{"compound": "amorphous InGaZnO4 of low density (5.53 g/cm³)", "system": "Ga atom (bonded to 4 O at 1.86 to 1.88 Å), defect-free, quenched sample 2", "method": "LAK on r2SCAN geometries", "remark": "such values missed their lab check; a learned potential made the glass", "gallium-71 quadrupolar coupling C_Q [MHz]": -15.8}
{"compound": "amorphous Ga2O3", "system": "Ga atom (bonded to 5 O; 2.85 Å from the defect) at interstitial H (charge +1; as a hydroxyl; nearest metals Ga at 2.2 Å, Ga at 2.3 Å, Ga at 2.6 Å, Ga at 2.9 Å and Ga at 2.9 Å)", "method": "HSE06 on r2SCAN geometries", "remark": "such values missed their lab check; a learned potential made the glass; includes a lasting rearrangement of the glass", "gallium-71 quadrupolar coupling C_Q [MHz]": -7.2}
{"compound": "non-crystalline In–Ga–Zn oxide with [In]:[Ga]:[Zn] = 3:1:2", "system": "Ga atom (bonded to 4 O; 2.81 Å from the defect) at an O vacancy holding one H (charge +1; as H on metal; the missing O was bonded to 2 In, 1 Ga and 1 Zn; nearest metals Zn at 1.8 Å, In at 2.0 Å, In at 2.1 Å, Ga at 2.8 Å and Ga at 3.5 Å)", "method": "r²SCAN", "remark": "such values missed their lab check; a learned potential made the glass; the sign means little, as η is near 1", "gallium-71 quadrupolar coupling C_Q [MHz]": -13.8, "electric-field-gradient (EFG) asymmetry η": 0.93}